{"formula": "InGaZnO₄ (amorphous, quench rate = 3 K/ps)", "case": "O atom (neighbours Zn at 1.99 Å (which has 5 O), Zn at 2.03 Å (5 O), Zn at 2.06 Å (4 O), In at 2.19 Å (4 O); 3.07 Å from the defect) at an O vacancy holding one H (charge 0; as H on metal; the missing O was bonded to 1 In, 1 Ga and 1 Zn; nearest metals Ga at 2.0 Å, In at 2.0 Å, Zn at 2.1 Å, Zn at 2.8 Å and Ga at 3.0 Å)", "xc": "LAK on r2SCAN geometries", "remark": "not checked against measurements; a learned potential made the glass; it may ionize in a larger cell; this form is never the stable one in HSE06", "isotropic ¹⁷O hyperfine constant a_iso [MHz]": -68.8, "smallest-magnitude ¹⁷O A-tensor principal component [MHz]": -59.2, "¹⁷O hyperfine coupling Ayy (intermediate-magnitude principal value) [MHz]": -59.8, "oxygen-17 principal hyperfine parameter A of largest magnitude [MHz]": -87.3}